When one Cu adatom on free-standing monolayer 1H-MoS2 with two S vacancies, one per face at the closest possible separation, under 4% biaxial tensile strain (adsorption site, 79-atom periodic sheet) is calculated with HSE06+rVV10 on r2SCAN+rVV10 geometries, the absolute HOMO level on the vacuum scale, atom side is -6.00 eV and the absolute LUMO level on the vacuum scale, atom side is -4.92 eV.

We ran HSE06+rVV10 on r2SCAN+rVV10 geometries on single Mg atom on freestanding monolayer h-BN with a divacancy (adsorption site, 70-atom periodic sheet) and found that its absolute HOMO level on the vacuum scale, atom side is -5.99 eV and its absolute LUMO level on the vacuum scale, atom side is -2.31 eV.

When one Ru atom on free-standing monolayer 1H-MoS2 with two S vacancies, one in each face and as close as they can be, at 6% biaxial tension (where it lands, in a periodic sheet of 79 atoms) is calculated with HSE06+rVV10 on r2SCAN+rVV10 geometries (remark: the spin state depends on the k-mesh), the absolute HOMO level on the vacuum scale, atom side is -6.08 eV and the absolute LUMO level on the vacuum scale, atom side is -5.75 eV.

When free-standing defect-free H-phase MoS2 monolayer with one Pd adatom, at 2% biaxial tensile strain (adsorption site, 81-atom periodic sheet) is calculated with HSE06+rVV10 on r2SCAN+rVV10 geometries, the absolute HOMO level on the vacuum scale, atom side is -6.06 eV and the absolute LUMO level on the vacuum scale, atom side is -4.46 eV.